With detailed balance with unit sticking on optB88-vdW//rev-vdW-DF2, we obtain for SiH3OCH(CH2N(CH3)2)(CH3) adsorbed on Ni/Si-terminated NiSi(010) (axes b < a < c) (remark: the same calculation in rev-vdW-DF2 missed its lab check on binding energies) a log10 of the rate constant for desorption in s⁻¹ at 200 °C of 3.7, a log10 of the rate constant for desorption in s⁻¹ at 300 °C of 6.5 and a log10 of the rate constant for desorption in s⁻¹ at 400 °C of 8.4.
With TASK, we obtain for an O vacancy near the interface of SiO2 on the polar faces of GaN (0.7 Å into the amorphous SiO2 from interface 1, the Ga face, (0001), of GaN against SiO2, at a site bonded to 2 Ga + 1 Si) (remark: one site in one model; the same calculation in HSE06 missed its lab check) a +2/0 CTL relative to the GaN VBM of 1.30 eV and a 0/-1 CTL relative to the GaN VBM of 2.76 eV.
Calculations on an F atom (bonded to C, and to Ru of the surface) of intact adsorbed CF3 on pristine RuAl(110) (surface coverage 1.00 nm⁻²) with r²SCAN+rVV10 (remark: at best metastable, as a reacted form is lower) yield a fluorine–carbon bond length of 1.45 Å, a F–Ru(surf) bond length of 2.37 Å and a height above the topmost non-hydrogen atom of the adsorbate-free surface of 2.3 Å.
With HSE06 on r²SCAN+rVV10 geometries, we obtain for charge-compensated Sm-doped tetragonal ZrO2 (P42/nmc) with Sm on 6.25% of cation sites and vacancies on 1.56% of O sites (fully relaxed, single Zr30Sm2O63 SQS) (remark: the same calculation in r2SCAN+rVV10 missed its lab check) a total energy difference with respect to the polar Pca2_1 polymorph of 4.5 meV per formula unit.
With DFT (r2SCAN), we obtain for a Ga atom (neighbours O at 1.76, 1.84 and 1.86 Å; H at 1.62 Å; nearest metal Ga at 2.95 Å; 1.62 Å from the defect) at an O vacancy holding one H (charge +1; as H on metal; the missing O was bonded to 3 Ga; nearest metals Ga at 1.7 Å, Ga at 1.8 Å, Ga at 2.2 Å, Ga at 3.5 Å and Ga at 3.5 Å) in amorphous oxide of Ga and Zn in the atomic ratio 5:1 (remark: not checked against measurements; a learned potential made the glass; without the cell's charged background, about 0.2 eV higher per unit of positive charge; with the core hole its sign may differ) an initial-state chemical shift of the Ga 1s binding energy from its mean in the defect-free film of 0.37 eV and an initial-state Ga 1s core-level binding energy shift relative to the same atom in the defect-free structure of 0.38 eV.
With PBEsol ΔSCF on HSE06+D3(BJ) geometries, we obtain for an O atom (bonded to 1 H at 0.96 Å and 2 Al at 1.82 to 1.88 Å; 0.5 Å from the defect's centre; 1.9 Å into the amorphous Al2O3 from the interface) at an O dangling bond (backed by two Al) with added H (charge 0; 1.7 Å into the amorphous Al2O3 from the interface) in a stack of 1L MoS2 covered by amorphous Al2O3 (remark: atoms' shifts narrowly missed their lab check; one small model of the interface; includes a wider rearrangement of the stack) an O 1s core-level shift relative to the same atom in the defect-free structure of -0.10 eV, a contribution of initial-state effects to the oxygen 1s XPS shift compared with the same atom without the defect of -0.25 eV and a final-state term of ΔEB(O 1s) relative to the same atom in the defect-free model of 0.15 eV.
Calculations on an O atom (bonded to 2 Ga and 1 Zn; 2.91 Å from the defect) (the lower in shift of 2 such) at an O vacancy (charge 0; the missing O was bonded to 3 Ga; nearest metals Ga at 1.6 Å, Ga at 1.7 Å, Ga at 2.4 Å, Ga at 2.8 Å and Zn at 3.1 Å) in amorphous Ga-Zn oxide (Ga:Zn = 2:1) with DFT (r2SCAN) (remark: not checked against measurements; a learned potential made the glass; includes a lasting rearrangement of the glass; with the core hole its sign may differ) yield an initial-state chemical shift of the O 1s binding energy from its mean in the defect-free film of -1.27 eV and an initial-state O 1s core-level binding energy shift relative to the same atom in the defect-free structure of -0.32 eV.
Calculations on the reaction Mo(cht)(CO)3 → Mo(cht)(CO)2* + CO (Mo(cht)(CO)3 = tricarbonyl(cycloheptatriene)molybdenum) on AlN(0001) fully covered by NH2 and NH3 in a 3:1 ratio, one per top Al site (1.00 nm² surface unit cell, gas-phase pressure of 10 Pa) with transition-state theory on ωB97M-V//r²SCAN+rVV10 (remark: r2SCAN+rVV10 missed its lab check on sticking probabilities; the polar slab has an unscreened field) yield an Arrhenius parameter Ea for the rate constant from the adsorbed state at 250 °C of 1.59 eV, a log10 k_fwd (k_fwd in s⁻¹, adsorbed reactant) at 250 °C of -2.5, a log10 of the backward rate constant (s⁻¹) at 250 °C of 5.1 and a log10 of the reactive sticking coefficient at 250 °C of -13.9.
With RPBE ΔSCF on r²SCAN+rVV10 geometries, we obtain for a C atom (bonded to 3 H and S) of intact adsorbed MeSH on p(2×2)-O/Ir(111) (0.25 ML, fcc hollow) (surface coverage 0.98 nm⁻²) (remark: its lab check passed, but had no case like this) a C 1s binding energy (referenced to the Fermi level, calibrated to one measured line) of 284.79 eV.
With optB88-vdW//rev-vdW-DF2, we obtain for the reaction SiH2Br2* → SiH2Br* + Br* on W(110) (remark: not checked against measurements) a ΔE of reaction with adsorbates at infinite separation of -0.98 eV.
With r²SCAN on r²SCAN+rVV10 geometries, we obtain for one Xe atom in BPSG (Si28B6P4O75 model, Si:B:P = 14:3:2) (min.-energy site, 1 cell, d(center–nearest atom) = 2.95 Å in pristine glass, min. contact d(Xe···O) = 3.20 Å) (remark: not checked against measurements; the glass is a bond-switching model) an E(host + dissolved gas) − E(host) − E(free gas) of 0.26 eV.
Calculations on an O atom (neighbours Zn at 2.00 Å (which has 5 O), In at 2.10 Å (4 O), In at 2.30 Å (5 O), In at 2.31 Å (5 O); 2.6 Å from the defect) at an O vacancy (charge 0; the missing O was bonded to 1 In, 1 Ga and 1 Zn; nearest metals Ga at 1.6 Å, Zn at 1.7 Å, In at 2.3 Å, In at 3.0 Å and Zn at 3.1 Å) in In-Ga-Zn oxide (amorphous, 4:2:3 metal atomic ratio) (1 eV smearing, energy calibration from the experimental ZnO peak position) with r²SCAN with a full core hole (remark: not checked against measurements; a learned potential made the glass) yield a X-ray absorption cross-section σ at O K-edge peak 1 of 3 of 1.19 Mb, a maximum cross-section σ_max of O K-edge absorption peak 2 of 3 of 0.70 Mb and an O K-edge NEXAFS cross section at the 3rd of 3 maxima of 0.45 Mb.
With DFT (r2SCAN), we obtain for positive (interstitial-type) Frank partial with an N interstitial in Si (silicon) (space group Fd-3m) (Burgers vector 1/3⟨111⟩, line along ⟨110⟩, fault plane (111), core structure: 5/7 ring, with every atom fourfold, one defect per 15.4 Å of line) (remark: this method missed its lab check) a segregation energy to the dislocation with EF at VBM + 0.16 eV, sign chosen so that positive means attraction of 2.34 eV and a segregation energy to the dislocation with EF at VBM + 0.42 eV, sign chosen so that positive means attraction of 2.34 eV.
With RPBE//rev-vdW-DF2, we obtain for surface decomposition of WBr3* to WBr2* + Br* on the Si termination of tetragonal-phase WSi2(112) an activation energy from the adsorbed reactant of 0.15 eV.
Calculations on Zn-site Li in wurtzite zinc oxide (space group P63mc) (total magnetization (μB): 1 for q = 0, 0 for q = -1) with HISS + one-dimensional multiphonon theory with HSE06 coupling (remark: this level is far from its measurements; such values missed their lab check badly, and real capture can be far faster) yield a direct multiphonon-emission cross section for conduction-band electron capture at room temperature, q = 0 of 1.7e-21 cm².
Calculations on a vacant Ta site in amorphous Ta50Si20N30 (average over sites) with DFT (r2SCAN) (remark: not checked against measurements; a learned potential made the glass; sites were chosen for an easy hop of the host's atom) yield a vacancy-mediated migration barrier of an adjacent Ta atom into the empty site of 1.77 eV.
With harmonic transition-state theory on optB88-vdW//rev-vdW-DF2, we obtain for the step in which surface-bound cyclopentadienyl reacts with one O adatom to leave the CCHCHCHCH ring and OH bound to Ru(10-11) (remark: the same calculation in rev-vdW-DF2 missed its lab check on barriers) a base-10 logarithm of the per-site forward rate constant in s⁻¹ at 200 °C and unit coverages of -1.4, a base-10 logarithm of the per-site forward rate constant in s⁻¹ at 300 °C and unit coverages of 1.2, a base-10 logarithm of the per-site forward rate constant in s⁻¹ at 400 °C and unit coverages of 3.0 and a log10 of the reverse reaction rate per site in s⁻¹ at unit coverages and 300 °C of 6.2.
With a collision-limit estimate on ωB97M(2)//PBE0-D3(BJ), we obtain for the gas-phase reaction TaCl4(NEt2) → TaCl3(NEt2) + Cl (remark: not checked against measurements) an upper-limit estimate of log10(k∞ / s⁻¹) at T = 200 °C of -23.0, an upper-limit estimate of log10(k∞ / s⁻¹) at T = 300 °C of -16.0 and an upper-limit estimate of log10(k∞ / s⁻¹) at T = 400 °C of -11.0.
With ωB97M-V//ωB97X-D3(BJ), we obtain for gaseous HfCp2F (name: bis(cyclopentadienyl)fluorohafnium) a Hf(5d) character of the attached electron's orbital at the anion's equilibrium geometry of 56 %, a C(2p) character of the attached electron's orbital at the anion's equilibrium geometry of 26 %, a Hf(6s) character of the attached electron's orbital at the anion's equilibrium geometry of 14 % and an RMS orbital radius of the additional electron in the relaxed negative ion of 2.1 Å.
Calculations on O-site N in rhombohedral LAO (space group R-3c) (minimum-energy configuration at every charge state) with DFT (r2SCAN) (remark: rough, as the host's stress is far from linear; not checked against measurements) yield a lowest principal elastic dipole moment at charge +3 and EF = Ev (positive sign: defect expands the lattice) of 10.7 eV, an intermediate principal value of the elastic dipole tensor (positive = expansive) for charge state +3, Fermi level at the VBM of 11.4 eV and a largest principal value of the elastic dipole tensor in charge state +3 with the Fermi level at the VBM (positive for lattice expansion) of 29.6 eV.
With PBEsol + Boltzmann transport with a constant mean free path, we obtain for Nb5Sb4 (space group I4/m) (r2SCAN-optimized geometry) (remark: not checked against measurements) a transverse orbital magnetoresistance Δρ/ρ at Bλ = 100 T nm (averaged over three axes) of 3.3 %, a transverse orbital magnetoresistance Δρ/ρ at Bλ = 1000 T nm (averaged over three axes) of 92 %, an orbital contribution to the longitudinal magnetoresistance at Bλ = 100 T nm, averaged over x, y and z of 2.7 % and an orbital contribution to the longitudinal magnetoresistance at Bλ = 1000 T nm, averaged over x, y and z of 58 %.
With DFT (r2SCAN), we obtain for ScAg2 (space group I4/mmm) (r2SCAN structure) a specific Sharvin conductance, (001) plane of 0.414 ×10¹⁵ S/m², a specific Sharvin conductance, (100) plane of 0.439 ×10¹⁵ S/m², a specific Sharvin conductance, (110) plane of 0.482 ×10¹⁵ S/m², a specific Sharvin conductance, (101) plane of 0.452 ×10¹⁵ S/m² and a specific Sharvin conductance, (111) plane of 0.474 ×10¹⁵ S/m².
Calculations on the gas-phase dissociative electron attachment e⁻ + CuCp → Cu⁻ + Cp with ωB97M-V//ωB97X-D3(BJ) (remark: not checked against measurements) yield a thermochemical onset at 0 K of 1.29 eV.
Calculations on Al-site Mn in NiAl (nickel monoaluminide) (space group Pm-3m) with RPBE yield a m_loc(Mn defect), sign relative to the total moment of the cell of 3.46 Bohr magnetons.